Calculations on YPtAs (P63/mmc) with PBEsol + spin-orbit coupling yield a plasma energy of 3.0 eV, a root mean square Fermi speed of 0.54 ×10⁶ m/s, a states of both spins at Fermi level of 0.23 per eV per atom, an electron phonon coupling lambda of 0.36, a transport electron phonon coupling of 0.40 and a phonon energy below which half of the transport coupling lies of 8.1 meV. With r2SCAN, we obtain for monoclinic Ag$_2$B$_2$Se$_3$S (No. 5) an isochoric specific heat at 298 K of 0.336 J/(g K).